Computed values

Within r2SCAN+rVV10, the reaction SiH4(g) → SiH3* + H* (dissociative adsorption; SiH3 goes to the N atom and H to the Al atom) at two bonded surface atoms (bare Al and bare N) on adsorbate-free AlN(10-10) (1.23 nm² cell) is found to have a Bader atomic charge Q(Al) of the reacting atom in the transition-state structure of 2.48 e, a Bader atomic charge Q(N) of the reacting atom in the transition-state structure of -2.40 e, a Bader atomic charge Q(Si) of the reacting atom in the transition-state structure of 2.77 e and a Bader atomic charge Q(H) of the reacting atom in the transition-state structure of -0.80 e.
The ligand transfer F* + Si(CH3)3(NMe2) → NMe2* + SiF(CH3)3, which hands NMe2 to a top Al atom (originally bonded to 3 O and 3 F) on fluorinated α-Al2O3(0001) with 15.3 F/nm² (1.37 nm² cell) was studied in r2SCAN+rVV10, where its qTS(Al) of the reacting atom (Bader) equals 2.60 e, its qTS(F) of the reacting atom (Bader) equals -0.90 e, its qTS(Si) of the reacting atom (Bader) equals 2.92 e and its qTS(N) of the reacting atom (Bader) equals -1.47 e.